First-principles data

1. gas-phase dissociation BMe2(NH2)⁺ → BMe2 + NH2⁺: ωB97M-V//ωB97X-D3(BJ) (remark: not checked against measurements) ΔE_diss(0 K) 7.34 eV